{"formula": "bare Cu(111)", "case": "surface Cu atom (bonded to 9 Cu, and to Cl of the adsorbate; 0.1 Å above the adsorbate-free surface's top heavy atom) beside intact adsorbed SiMe3Cl, coverage 1.14 per nm²", "xc": "r2SCAN on r2SCAN+rVV10 geometries", "Bader charge of Cu (ground state) [e]": 0.08, "Bader charge of Cu (with the core hole, counting its charge) [e]": 0.57}